First-principles data

* WRh<sub>2</sub>Cu, (100)-oriented slab, about 8 Å thick ({110} on the underlying tetragonal axes): PBEsol+DMFT largest lasting moment of a d shell in the paramagnet 0.082 μB, largest instantaneous moment of a d shell 1.243 μB, mass enhancement of the quasiparticles 1.061